crystal	symmetry	method	result
CdIn2GeP4	Pmn21	HISS	band gap calculated with HISS 2.08 eV; offset of the lowest direct gap above the band gap calculated with HISS 0.00 eV
SiSe	Cmc21	r2SCAN+rVV10	E_form -0.3 eV/atom